compound, symmetry, method, remark, bulk modulus [GPa]
Pt5InAl4, P4/mmm, PET-OMAD-S (machine-learned potential), doubtful: the cell is unstable against strain in DFT, 162